{"formula": "holmium rhodium antimonide (HoRhSb)", "sg": "Pnma", "xc": "DFT (r2SCAN)", "bulk elastic modulus [GPa]": 124}
{"formula": "Pd4AgGa intermetallic", "sg": "C2/m", "xc": "DFT (r2SCAN)", "mass density [g/cm3]": 11.01, "energy relative to competing phases [meV/atom]": 26, "cohesive energy of the solid [eV atom⁻¹]": 4.02, "DOS(E_F) [per eV per atom]": 0.36}
{"formula": "Heusler Pd2ZrIn", "case": "(331) surface plane", "xc": "DFT (r2SCAN)", "vacuum work function [eV]": 4.27}
{"formula": "LaIr2Ga3", "sg": "P6/mmm", "xc": "DFT (r2SCAN)", "mass density [g/cm3]": 11.22, "energy relative to competing phases [meV/atom]": 149, "cohesive energy of the solid [eV atom⁻¹]": 5.08, "DOS(E_F) [per eV per atom]": 0.62}
{"formula": "Mg2TeO5", "sg": "C2/c", "xc": "DFT (r2SCAN)", "mass density [g/cm3]": 4.83, "energy relative to competing phases [meV/atom]": 11, "cohesive energy of the solid [eV atom⁻¹]": 4.61}
{"formula": "gadolinium nickel carbide (GdNiC2)", "sg": "Amm2", "case": "(111) surface plane", "xc": "RPBE", "remark": "on the GdNi side of (111), next to Gd and Ni", "final-state energy E_FS for H2 dissociation (adjacent fragments, RPBE) [eV]": -0.57}
{"formula": "lutetium tantalum oxide (Lu3TaO7)", "sg": "C2221", "case": "start: r²SCAN", "xc": "G0W0 from r2SCAN", "minimum direct G0W0 band gap (r2SCAN starting point) [eV]": 5.88, "direct QP gap minus fundamental QP gap (G_0W_0 from r2SCAN) [eV]": 0.18}
{"formula": "potassium lanthanum tungsten oxide (KLaW2O8)", "sg": "C2/m", "case": "(110) surface plane", "xc": "HSE06, with the vacuum from r2SCAN+rVV10", "ionization energy (HSE06) [eV]": 7.22, "electron affinity χ of the lowest-energy surface calculated with HSE06 [eV]": 1.97}
{"formula": "Ca3Rh2Bi3", "sg": "Cmcm", "xc": "DFT (r2SCAN)", "magnetization M [μB per atom]": 0.00}
{"formula": "strontium silicide (SrSi)", "sg": "Immm", "xc": "r2SCAN+rVV10", "modulus of rigidity (G) [GPa]": 34, "Young's modulus [GPa]": 83}
{"formula": "bismuth rhodium telluride (BiRhTe)", "sg": "P213", "xc": "r2SCANh", "volume [Å³/atom]": 23.3}
{"formula": "Nd4Au5Zn3 intermetallic", "sg": "Pm", "xc": "DFT (r2SCAN)", "modulus of rigidity (G) [GPa]": 23, "Young's modulus [GPa]": 63}
{"formula": "AlGePo", "sg": "P-3m1", "case": "(0001) surface plane", "xc": "r2SCAN+rVV10", "semilocal electron affinity χ = E_vac − E_C [eV]": 3.82, "ionization potential (semilocal DFT) [eV]": 4.35}
{"formula": "Dy2OS2", "sg": "Pnma", "xc": "DFT (r2SCAN)", "remark": "4f moments left out", "magnetization M [μB per atom]": 0.00}
{"formula": "LaSi2P6", "sg": "Cmc21", "case": "(130) surface", "xc": "DFT (r2SCAN)", "remark": "may be polar", "specific surface energy [J m-2]": 0.85}
{"formula": "scandium tin oxide (Sc2SnO2)", "sg": "I4/mmm", "case": "(105) surface plane", "xc": "DFT (r2SCAN)", "specific surface energy [J m-2]": 1.05}
{"formula": "hafnium titanium nitride (Hf2Ti2N3)", "sg": "C2/m", "case": "dilute limit of Cr doping", "xc": "DFT (r2SCAN)", "dilute heat of solution of Cr [eV]": 1.22, "solution energy of Cr referenced to its chemical potential at saturation [eV]": 1.22, "change in supercell volume due to one Cr atom [Å³]": -1.8}
{"formula": "CrGa15Bi8P8", "sg": "C2", "case": "(20-3) surface", "xc": "r2SCAN+rVV10", "specific surface energy [J m-2]": 0.72}
{"formula": "Sc24In7AsS48", "sg": "R3", "xc": "r2SCANh", "calculated VBM–CBM gap [eV]": 2.25}
{"formula": "CaBiSe2F", "sg": "P4/nmm", "xc": "HSE06+D3", "calculated VBM–CBM gap [eV]": 0.88}
{"formula": "indium iridium oxide (InIrO4)", "sg": "Cmmm", "xc": "DFT (r2SCAN)", "weighted surface energy γ̄ (Wulff shape) [J m-2]": 1.17, "fraction of the Wulff shape covered by the predominant {hkl} family [%]": 41, "flatness of the crystal's equilibrium form": 1.75, "elongation of the equilibrium crystal habit": 1.07, "sphericity (Wulff construction)": 0.86, "nanoparticle formation energy (size 5 nm) [eV atom⁻¹]": -1.099}
{"formula": "ScMg5", "sg": "Cmmm", "case": "(151) surface", "xc": "DFT (r2SCAN)", "specific surface energy [J m-2]": 0.89}
{"formula": "MgSnTeO6", "sg": "P-31c", "case": "(0001) surface plane", "xc": "DFT (r2SCAN)", "remark": "may be polar", "specific surface energy [J m-2]": 1.89}
{"formula": "lanthanum copper silicide (La4Cu3Si)", "sg": "Pmm2", "xc": "DFT (r2SCAN)", "magnetization M [μB per atom]": 0.00}